First-principles data

InGaZnO<sub>4</sub> (amorphous, low density, 5.24 g/cm³), In atom (bonded to 4 O; 2.72 Å from the defect) at an O vacancy holding two H (charge 0; as two H on metals; the missing O was bonded to 1 In, 1 Ga and 1 Zn; nearest metals Ga at 1.7 Å, Zn at 1.8 Å, In at 2.7 Å, Zn at 2.8 Å and In at 3.5 Å); LAK on r2SCAN geometries (remark: such values missed their lab check, which had only other elements; a learned potential made the glass); indium-115 quadrupolar coupling C_Q: 490 MHz
germanium [Fd-3m, No. 227], Pb on Ge's site at the extrinsic stacking fault on (111), charge state 0, relative to its bulk site; r2SCAN (VASP) (remark: not checked against measurements); site energy at 1.2 Å from the fault center (cubic stacking): -0.003 eV; site energy at 2.0 Å from the fault center (hexagonal stacking): -0.048 eV; site energy at 4.5 Å from the fault center (hexagonal stacking): -0.048 eV; site energy at 5.3 Å from the fault center (cubic stacking): -0.011 eV; site energy at 8.6 Å from the fault center (cubic stacking): 0.002 eV
the reaction SiI4* → SiI3* + I* on Si-terminated NiSi2(111); r2SCAN+rVV10//rev-vdW-DF2 (remark: the same calculation in rev-vdW-DF2 missed its lab check); transition-state energy referenced to the vapour-phase reactant: -0.68 eV
α-quartz SiO<sub>2</sub>(0001) surface at a geminal hydroxyl coverage of 9.7 nm⁻², reacted HfCp(NMe2)3 (turned into C11H25HfN3 (with H2 from the slab, on O)), 0.70 nm⁻² coverage; r2SCAN on r2SCAN+rVV10 geometries (remark: other products may be lower); ΔVL on adsorption with respect to the adsorbate-free substrate: -1.59 eV